Simulation summary

The (331) surface of Y2RuIr (Fm-3m) was studied in r²SCAN, where its E_vac − EF equals 3.51 eV.
ThMnB₂(101) surface (Pnma) was studied in r²SCAN, where its E_vac − EF equals 2.53 eV.
The (112) surface of TaGa2Al (I-4m2) was studied in r²SCAN, where its E_vac − EF equals 4.36 eV.
Within r²SCAN, Sr₂Pd₆Si(101̄1) surface (R3̄m) is found to have an E_vac − EF of 3.61 eV.
Within rev-vdW-DF2, Ta₇PdSe(001) surface (P4/nmm) is found to have an E_vac − EF of 4.02 eV.
The (111) surface of Ni2ZnGe3 (Pn-3m) (no spin) was studied in r²SCAN, where its E_vac − EF equals 4.62 eV.
IrBi₂(100) surface (Pa3̄) was studied in r²SCAN, where its E_vac − EF equals 3.87 eV.
Within r²SCAN, YCu₂Al₃(202̄1) surface (P6/mmm) is found to have an E_vac − EF of 4.06 eV.
The (103) surface of YCo2B2 (I4/mmm) (no spin) was studied in r²SCAN, where its E_vac − EF equals 3.91 eV.
Within r2SCAN+rVV10, the (110) surface of Ni9As8 (Fm-3m) (no spin) is found to have an E_vac − EF of 4.71 eV.
Within r²SCAN, Mg₂Ni₃Pt(213̄0) surface (P6₃/mmc) is found to have an E_vac − EF of 3.99 eV.
La₅InN₄(213̄0) surface (P6₃/mmc) was studied in r²SCAN, where its E_vac − EF equals 2.04 eV.
Ta₄RePt₂(302̄) surface (P2₁/m) was studied in r²SCAN, where its E_vac − EF equals 4.72 eV.
CsCl-type LuRh(221) surface was studied in r²SCAN, where its E_vac − EF equals 3.31 eV.
TaPt₃(101̄) surface (P2₁/m) was studied in r²SCAN, where its E_vac − EF equals 4.94 eV.
The (10-1) surface of CaLuSi2 (P21/m) was studied in r²SCAN, where its E_vac − EF equals 2.05 eV.
Within r²SCAN, FeCoB₈(110) surface (P2/m) is found to have an E_vac − EF of 4.94 eV.
T1-Mo₅Si₃(110) surface was studied in r²SCAN, where its E_vac − EF equals 4.78 eV.
ScTa₄C₄(100) surface (I4/m) was studied in r²SCAN, where its E_vac − EF equals 3.29 eV.
NiRu₃(0001) surface (P6₃/mmc) (no spin) was studied in r²SCAN, where its E_vac − EF equals 5.13 eV.
Within r2SCAN+rVV10, AcCuBi₂(114) surface (I4/mmm) is found to have an E_vac − EF of 3.88 eV.
The (010) surface of NbAl (Cmmm) was studied in r²SCAN, where its E_vac − EF equals 4.04 eV.
Within r²SCAN, the (210) surface of HfNiB (Pnma) (no spin) is found to have an E_vac − EF of 4.23 eV.
Within PBEsol, the (100) surface of SrTa4C4 (I4/m) is found to have an E_vac − EF of 3.12 eV.